First-principles data

When TiInS<sub>2</sub> (C2/m, no. 12) is calculated with DFT (r2SCAN), the ε′(633 nm) is 2.1 and the ε<sub>2</sub> at 633 nm is 11.